Within r²SCAN, interstitial F in wurtzite GaN [P63mc] (charge -1) is found to have a F-Ga bond length (3 nearest Ga atoms) of 1.98 Å, a spring constant along the F–Ga axis for each of the 3 nearest Ga atoms of 4.5 eV/Å², a F-N bond length (3 nearest N atoms) of 2.31 Å, a spring constant along the F–N axis for each of the 3 nearest N atoms of 7.0 eV/Å², an interatomic distance r between F and its 4th–6th closest N atoms of 2.43 Å and a F–N stretching force constant for the 4th to 6th nearest N atoms of 5.2 eV/Å².